DFT results

Formula, Symmetry, System, Method, Interatomic distance of the most elongated Zr-Al neighbor pair at 0% applied shear strain [Å], Interatomic distance of the most elongated Zr-Al neighbor pair at 1.4% applied shear strain [Å], Interatomic distance of the most elongated Zr-Al neighbor pair at 3.5% applied shear strain [Å], Interatomic distance of the most elongated Zr-Al neighbor pair at 7% applied shear strain [Å], Interatomic distance of the most elongated Zr-Al neighbor pair at 10.5% applied shear strain [Å], Interatomic distance of the most elongated Zr-Al neighbor pair at 14% applied shear strain [Å]
zirconium trialuminide, #139, "D0₂₃ structure, (001)[010] shear, all other stresses relaxed", r2SCAN, 3.017, 3.041, 3.080, 3.150, 3.229, 3.323